Calculated properties

Crystal & Symmetry & Method & Result \\
\hline
Sc2GeTe & R-3m & DFT-r2SCAN & electrons per atom (filled shells, Sc 3d) 1.8; band centre from the Fermi level (filled shells, Sc 3d) -2.09 eV; electrons per atom (filled shells, Ge 4s) 1.5; band centre from the Fermi level (filled shells, Ge 4s) -8.13 eV; electrons per atom (filled shells, Ge 4p) 3.4; band centre from the Fermi level (filled shells, Ge 4p) -1.68 eV \\
RbLiSO3·2H2O & Cm & DFT-r2SCAN & field gradient Vzz (Rb) 3.15 ×10²¹ V/m²; field gradient's asymmetry (Rb) 0.04; quadrupole coupling size (Rb) 10.2 MHz; highest NQR line (Rb) 5.08 MHz; field gradient Vzz (Li) 0.056 ×10²¹ V/m²; field gradient's asymmetry (Li) 0.35 \\
Bi6GeSe10 & R-3m & r2SCAN+rVV10 & hole mass (in the ab plane) 0.29 m_e; hole mass (along c) 0.95 m_e \\
Y6RhZn5 & Cmmm & DFT-r2SCAN & energy of formation -0.5 eV/atom \\
AgUO2(AsO4) & P-1 & DFT-r2SCAN & mean Bader charge (Ag) 0.77 e; mean Bader charge (U) 3.09 e; mean Bader charge (As) 2.87 e; mean Bader charge (O) -1.12 e \\
Ga3Se4 & P-43m & r2SCAN+rVV10 & states at the Fermi level per eV per atom of its element (Ga 4s) 0.30; states at the Fermi level per eV per atom of its element (Ga 4p) 0.14; states at the Fermi level per eV per atom of its element (Se 4p) 0.21 \\
LaZn2Ge2 & I4/mmm & DFT-r2SCAN & permittivity at 633 nm (ε1) -0.51; permittivity at 633 nm (ε2) 28 \\
Li2Hg2In & P4/mbm & DFT-r2SCAN & interband ε2 (3 eV) 7.5; interband ε2 (5 eV) 2.0 \\